DFT results

S substituting for Ru at the Σ9 (221)[1-10] symmetric tilt grain boundary in CsCl-type RuAl, substituting for Ru 1.6 Å from the boundary plane, one solute atom per 0.80 nm² by r²SCAN (remark: not checked against measurements; the solute relaxes over 1 Å off that site) → segregation energy from a substitutional site in bulk RuAl (negative if bound) -1.48 eV